Calculated properties

When single Se vacancy in a freestanding GaSe monolayer is calculated with r2SCAN+rVV10 + SOC (remark: such values missed their lab check), the ε(0/−) − E<sub>v</sub> is 1.92 eV, the E<sub>c</sub> − ε(0/−) is 0.65 eV, the ε(0/-1) − E<sub>vac</sub> is -4.14 eV, the ε(−/2−) − E<sub>v</sub> is 2.65 eV, the E<sub>c</sub> − ε(−/2−) is -0.08 eV and the ε(-1/-2) − E<sub>vac</sub> is -3.41 eV.